Calculated properties

DFT (LDA) run on Ti₂Rh in No. 139, Ca incorporated on the Rh sublattice (Ca(Rh)), 20% Ca doping finished: average DOS within approximately ±0.4 eV of the Fermi level = 0.979 states/eV per atom
DFT-r2SCAN run on WCr₂BiO₈ in No. 65, neutral W antisite on the Cr site (W(Cr)), 24-atom host supercell finished: average DOS within approximately ±0.4 eV of the Fermi level = 0.169 states/eV per atom, spin polarisation near the Fermi level = -45.34 %, M_tot per cell = 8.001 μB, max. atomic spin moment m_s = 2.800 μB
PET-OMat-S (machine-learned potential) run on TiAu4 in I4/m finished: E_f = -0.3 eV/atom
HLE16 run on CdHg₃ZnTe₅ in No. 44, (100) slab, 9.1 Å thick layer finished: ionization potential = 6.5 eV
DFT-PBEsol run on LaThPt₄Si₄ in No. 12, neutral O at an interstitial site (Oᵢ), 30-atom host supercell finished: average DOS within approximately ±0.4 eV of the Fermi level = 0.473 states/eV per atom
DFT-PBEsol run on UFe₈Al₄ in No. 12, neutral Fe monovacancy (V(Fe)) (site 1 of 2), 26-atom host supercell (remark: doubtful) finished: average outward relaxation of the first-neighbor shell around the defect = -0.038 Å, largest displacement of a host atom = 0.109 Å
r2SCAN+SOC run on wurtzite InP in No. 186, Al incorporated on the In sublattice (Al(In)), 1 in every 24 substituted (remark: doubtful: it includes the strain energy of another functional's geometry) finished: ΔE_sub = -0.7 eV
DFT-PBEsol run on Na₆AsBi in No. 187, (112̄0) slab, 5.2 Å thick layer finished: E_surf = 0.3 J/m²
GAM run on ZnAl₂Se₄ in No. 121, Sn incorporated on the Al sublattice (Sn(Al)), 1 in every 10 substituted finished: ΔE_sub = 0.6 eV
PBEsol+U run on Cu₂GaAlS₂Se₂ in No. 5, Cl incorporated on the S sublattice (Cl(S)), 25% Cl doping (remark: doubtful: the moment doesn't fit the electron count, so bands are partly filled on this k-mesh) finished: M_tot per cell = 0.894 μB, max. atomic spin moment m_s = 0.246 μB
DFT-HSE06 run on CaCo₂SiP in No. 107, (100) slab, 3.8 Å thick layer finished: work function = 4.0 eV
PET-OMAD-S (machine-learned potential) run on CaLa3In12 in P4/mmm, neutral La vacancy (site 1 of 2), 32-atom cell, from the pure elements finished: formation energy = 2.4 eV